Q: What does r2SCAN meta-GGA give for HfZr2Ti3Al6 in No. 12?
A: The density of states N(E) averaged over approximately E_F ± 0.4 eV is 0.747 states/eV per atom, the maximum phonon frequency at Γ (simulation cell) is 319.5 cm^-1 and the formation energy referenced to the P4/mmm phases of HfTiAl2 and ZrTiAl2 is 0.245 meV per atom.